A La vacancy adjacent to Si substituting for La (V_La–Si_La) in A-La2O3 (charge -1, spin 1/2, about C1 symmetry, nucleus: La with 7 O at 2.26 to 2.93 Å, 2.51 Å from the atom with the most spin) was studied in HSE06 (remark: this charge is never the stable one; the isotropic part lacks core polarization), where its ¹³⁹La isotropic hyperfine coupling constant equals -15.9 MHz and its axial component T of the ¹³⁹La A-tensor (A∥ = a_iso + 2T) equals 2.18 MHz.